DFT results

At the ωB97X-D3(BJ) level, gaseous AlMe3(C2H4)⁻ (doublet, anion of: (ethylene)trimethylaluminium) shows a q<sub>Hirshfeld</sub>(Al) of 0.41 e, a Hirshfeld partial charge on each Me ligand of -0.34 e, a Hirshfeld charge on the C2H4 ligand of -0.40 e, a Hirshfeld spin population on the Al atom of 0.07, a Hirshfeld spin population per CH3 ligand of 0.02 and a Hirshfeld spin population on the ethylene ligand of 0.90.
At the ωB97X-D3(BJ) level, gaseous AlCl(NMe3) (name: chloro(trimethylamine)aluminium) shows a q<sub>Hirshfeld</sub>(Al) of 0.07 e, a q<sub>Hirshfeld</sub>(Cl) of -0.31 e and a Hirshfeld charge on the trimethylamine ligand of 0.24 e.
According to ωB97X-D3(BJ), gaseous AlCl(AsH3) (name: (arsine)chloroaluminium) has a q<sub>Hirshfeld</sub>(Al) of 0.18 e, a q<sub>Hirshfeld</sub>(Cl) of -0.27 e and a Hirshfeld charge on the arsine ligand of 0.09 e.
According to ωB97X-D3(BJ), gaseous AlH2F (name: fluorodihydridoaluminium) has a q<sub>Hirshfeld</sub>(Al) of 0.61 e, a Hirshfeld atomic charge of each H of -0.15 e and a q<sub>Hirshfeld</sub>(F) of -0.31 e.
According to ωB97X-D3(BJ), gaseous AlFI (name: fluoroiodoaluminium) has a q<sub>Hirshfeld</sub>(Al) of 0.43 e, a q<sub>Hirshfeld</sub>(F) of -0.30 e, a q<sub>Hirshfeld</sub>(I) of -0.13 e, a Hirshfeld spin population on the Al atom of 0.77, a Hirshfeld spin population on the F atom of 0.05 and a Hirshfeld spin population on the I atom of 0.18.
According to ωB97X-D3(BJ), gaseous AlCl2(NC4H8)⁺ (doublet, cation of: dichloro(pyrrolidino)aluminium) has a q<sub>Hirshfeld</sub>(Al) of 0.66 e, a Hirshfeld atomic charge of each Cl of -0.10 e, a Hirshfeld charge on the pyrrolidino ligand of 0.55 e, a Hirshfeld spin population on the Al atom of 0.05, a Hirshfeld atomic spin population of each Cl of 0.00 and a Hirshfeld spin population on the pyrrolidino ligand of 0.95.
At the ωB97X-D3(BJ) level, gaseous AlHMeCl⁻ (doublet, anion of: chlorohydrido(methyl)aluminium) shows a q<sub>Hirshfeld</sub>(Al) of -0.01 e, a Hirshfeld atomic charge of the terminal H on the Al centre of -0.23 e, a net Hirshfeld charge on the Me ligand of -0.35 e, a q<sub>Hirshfeld</sub>(Cl) of -0.41 e, a Hirshfeld spin population on the Al atom of 0.79 and an integrated spin density on the monoatomic H ligand of the central Al (Hirshfeld partitioning) of 0.06.
According to ωB97X-D3(BJ), gaseous AlMe2(SiMe3) (name: dimethyl(trimethylsilyl)aluminium) has a q<sub>Hirshfeld</sub>(Al) of 0.48 e, a Hirshfeld partial charge on each Me ligand of -0.20 e and a Hirshfeld charge on the trimethylsilyl ligand of -0.08 e.
According to ωB97X-D3(BJ), gaseous AlCl(OSiMe3)⁺ (singlet, rearranged, cation of: chloro(trimethylsiloxo)aluminium) has a q<sub>Hirshfeld</sub>(Al) of 0.75 e and a q<sub>Hirshfeld</sub>(Cl) of -0.08 e.
At the ωB97X-D3(BJ) level, gaseous AlCl(OMe)⁺ (singlet, cation of: chloro(methoxo)aluminium) shows a q<sub>Hirshfeld</sub>(Al) of 1.05 e, a q<sub>Hirshfeld</sub>(Cl) of 0.00 e and a charge on the MeO ligand from Hirshfeld population analysis of -0.05 e.
At the ωB97X-D3(BJ) level, gaseous Al(OiPr)3 (name: triisopropoxoaluminium) shows a q<sub>Hirshfeld</sub>(Al) of 0.66 e and a Hirshfeld charge on each isopropoxo ligand of -0.22 e.
According to ωB97X-D3(BJ), gaseous AlFBr⁻ (singlet, anion of: bromofluoroaluminium) has a q<sub>Hirshfeld</sub>(Al) of -0.13 e, a q<sub>Hirshfeld</sub>(F) of -0.40 e and a q<sub>Hirshfeld</sub>(Br) of -0.48 e.
At the ωB97X-D3(BJ) level, gaseous AlCl(SH) (name: chloro(sulfanyl)aluminium) shows a q<sub>Hirshfeld</sub>(Al) of 0.35 e, a q<sub>Hirshfeld</sub>(Cl) of -0.22 e, a hydrosulphide ligand charge (Hirshfeld) of -0.14 e, a Hirshfeld spin population on the Al atom of 0.77, a Hirshfeld spin population on the Cl atom of 0.09 and a Hirshfeld spin population on the sulfanyl ligand of 0.14.
At the ωB97X-D3(BJ) level, gaseous AlF3(C2H4)⁺ (doublet, in loosely held pieces, cation of: (ethylene)trifluoroaluminium) shows a q<sub>Hirshfeld</sub>(Al) of 0.93 e, a lowest F Hirshfeld atomic charge of -0.25 e, a most positive fluorine Hirshfeld atomic charge of -0.23 e, a Hirshfeld spin population on the Al atom of 0.01, a lowest Hirshfeld atomic spin density among the F atoms of 0.00 and a maximum Hirshfeld spin population ρ<sub>s</sub>(F) of 0.04.
According to ωB97X-D3(BJ), gaseous AlH2(NHMe)⁺ (doublet, cation of: dihydrido(methylamido)aluminium) has a q<sub>Hirshfeld</sub>(Al) of 0.74 e, a partial charge (Hirshfeld) per terminal H on the central Al of -0.10 e, a Hirshfeld charge on the methylamido ligand of 0.47 e, a Hirshfeld spin population on the Al atom of 0.06, a Hirshfeld spin population on each terminal H atom bonded to the central Al of 0 and a Hirshfeld spin population on the methylamido ligand of 0.95.
According to ωB97X-D3(BJ), gaseous AlCl(OH)2 (name: chlorodihydroxoaluminium) has a q<sub>Hirshfeld</sub>(Al) of 0.67 e, a q<sub>Hirshfeld</sub>(Cl) of -0.21 e and a Hirshfeld q(OH) per ligand of -0.23 e.
According to ωB97X-D3(BJ), gaseous AlH3(py)⁺ (doublet, cation of: trihydrido(pyridine)aluminium) has a q<sub>Hirshfeld</sub>(Al) of 0.57 e, a lowest Hirshfeld charge q(H) of any H atom bonded only to the central Al of -0.11 e, a highest Hirshfeld charge on a terminal H atom bonded to the central Al of 0.00 e, a Hirshfeld charge on the pyridine ligand of 0.54 e, a Hirshfeld spin population on the Al atom of 0.32 and a min ρ<sub>spin</sub>(terminal H on central Al, Hirshfeld) of 0.00.
At the ωB97X-D3(BJ) level, gaseous AlBr3(py) (name: tribromo(pyridine)aluminium) shows a q<sub>Hirshfeld</sub>(Al) of 0.33 e, a Hirshfeld atomic charge of each Br of -0.22 e and a Hirshfeld charge on the pyridine ligand of 0.36 e.
At the ωB97X-D3(BJ) level, gaseous AlCl3(NH3) (name: amminetrichloroaluminium) shows a q<sub>Hirshfeld</sub>(Al) of 0.40 e, a Hirshfeld atomic charge of each Cl of -0.25 e and a Hirshfeld fragment charge of the coordinated ammonia molecule of 0.35 e.
According to ωB97X-D3(BJ), gaseous AlCl2(OH2) (name: aquadichloroaluminium) has a q<sub>Hirshfeld</sub>(Al) of 0.28 e, a Hirshfeld atomic charge of each Cl of -0.27 e, a Hirshfeld charge on the aqua ligand of 0.26 e, a Hirshfeld spin population on the Al atom of 0.79, a Hirshfeld atomic spin population of each Cl of 0.08 and a Hirshfeld spin population on the aqua ligand of 0.04.
According to ωB97X-D3(BJ), gaseous AlCl3(AsH3)⁺ (doublet, in loosely held pieces, cation of: (arsine)trichloroaluminium) (remark: DFT may falsely share the charge between the ion's pieces) has a q<sub>Hirshfeld</sub>(Al) of 0.60 e, a lowest Cl Hirshfeld atomic charge of -0.12 e, a most positive chlorine Hirshfeld atomic charge of -0.06 e, a Hirshfeld spin population on the Al atom of 0.01, a lowest Hirshfeld atomic spin density among the Cl atoms of 0.00 and a maximum Hirshfeld spin population ρ<sub>s</sub>(Cl) of 0.18.
At the ωB97X-D3(BJ) level, gaseous AlCl2(NC4H8)⁻ (doublet, anion of: dichloro(pyrrolidino)aluminium) shows a q<sub>Hirshfeld</sub>(Al) of 0.13 e, a Hirshfeld atomic charge of each Cl of -0.36 e, a Hirshfeld charge on the pyrrolidino ligand of -0.40 e, a Hirshfeld spin population on the Al atom of 0.75, a Hirshfeld atomic spin population of each Cl of 0.08 and a Hirshfeld spin population on the pyrrolidino ligand of 0.10.
According to ωB97X-D3(BJ), gaseous AlOI (name: iodooxoaluminium) has a q<sub>Hirshfeld</sub>(Al) of 0.61 e, a q<sub>Hirshfeld</sub>(O) of -0.58 e and a q<sub>Hirshfeld</sub>(I) of -0.03 e.
According to ωB97X-D3(BJ), gaseous AlH2(SiMe3)⁻ (doublet, anion of: dihydrido(trimethylsilyl)aluminium) has a q<sub>Hirshfeld</sub>(Al) of -0.14 e, a partial charge (Hirshfeld) per terminal H on the central Al of -0.23 e, a Hirshfeld charge on the trimethylsilyl ligand of -0.39 e, a Hirshfeld spin population on the Al atom of 0.77, a Hirshfeld spin population on each terminal H atom bonded to the central Al of 0.04 and a Hirshfeld spin population on the trimethylsilyl ligand of 0.16.
At the ωB97X-D3(BJ) level, gaseous AlMeCl2⁻ (doublet, anion of: dichloro(methyl)aluminium) shows a q<sub>Hirshfeld</sub>(Al) of 0.09 e, a net Hirshfeld charge on the Me ligand of -0.33 e, a Hirshfeld atomic charge of each Cl of -0.38 e, a Hirshfeld spin population on the Al atom of 0.76, a spin population on the CH₃ ligand from Hirshfeld analysis of 0.11 and a Hirshfeld atomic spin population of each Cl of 0.07.
According to ωB97X-D3(BJ), gaseous AlMe(iBu)⁺ (singlet, cation of: isobutyl(methyl)aluminium) has a q<sub>Hirshfeld</sub>(Al) of 0.76 e, a net Hirshfeld charge on the Me ligand of -0.03 e and a Hirshfeld charge on the isobutyl ligand of 0.27 e.
According to ωB97X-D3(BJ), gaseous AlCl(NH2)2 (name: diamidochloroaluminium) has a q<sub>Hirshfeld</sub>(Al) of 0.58 e, a q<sub>Hirshfeld</sub>(Cl) of -0.23 e and a net charge of each amido ligand from Hirshfeld population analysis of -0.18 e.
According to ωB97X-D3(BJ), gaseous AlF(NH2) (name: amidofluoroaluminium) has a q<sub>Hirshfeld</sub>(Al) of 0.49 e, a q<sub>Hirshfeld</sub>(F) of -0.31 e, a net charge on the amido ligand from Hirshfeld population analysis of -0.17 e, a Hirshfeld spin population on the Al atom of 0.86, a Hirshfeld spin population on the F atom of 0.05 and a Hirshfeld spin population on the NH2 ligand of 0.09.
At the ωB97X-D3(BJ) level, gaseous AlMe2(OAc)⁺ (doublet, cation of: (acetato)dimethylaluminium) shows a q<sub>Hirshfeld</sub>(Al) of 0.69 e, a least positive partial charge on a single methyl ligand from Hirshfeld population analysis of 0.00 e, a most positive sum of stockholder (Hirshfeld) atomic charges over one methyl ligand of 0.29 e, a Hirshfeld charge on the acetato ligand of 0.02 e, a Hirshfeld spin population on the Al atom of 0.12 and a Hirshfeld spin population per methyl ligand (minimum value) of 0.14.
At the ωB97X-D3(BJ) level, gaseous AlH(OSiMe3)⁻ (singlet, anion of: hydrido(trimethylsiloxo)aluminium) shows a q<sub>Hirshfeld</sub>(Al) of -0.21 e, a Hirshfeld atomic charge of the terminal H on the Al centre of -0.26 e and a Hirshfeld charge on the trimethylsiloxo ligand of -0.53 e.
According to ωB97X-D3(BJ), gaseous AlH2Ph⁺ (doublet, cation of: dihydrido(phenyl)aluminium) has a q<sub>Hirshfeld</sub>(Al) of 0.64 e, a partial charge (Hirshfeld) per terminal H on the central Al of -0.12 e, a Hirshfeld charge on the phenyl ligand of 0.60 e, a Hirshfeld spin population on the Al atom of 0.06, a Hirshfeld spin population on each terminal H atom bonded to the central Al of 0 and a Hirshfeld spin population on the phenyl ligand of 0.93.
According to ωB97X-D3(BJ), gaseous AlCl2(OPh)⁺ (doublet, cation of: dichloro(phenoxo)aluminium) has a q<sub>Hirshfeld</sub>(Al) of 0.68 e, a lowest Cl Hirshfeld atomic charge of -0.12 e, a most positive chlorine Hirshfeld atomic charge of -0.11 e, a Hirshfeld charge on the phenoxo ligand of 0.56 e, a Hirshfeld spin population on the Al atom of 0.02 and a Hirshfeld atomic spin population of each Cl of 0.00.